Within DFT (r2SCAN), the (110) surface plane of MgS (#75) is found to have an E_surf of 0.65 J m⁻².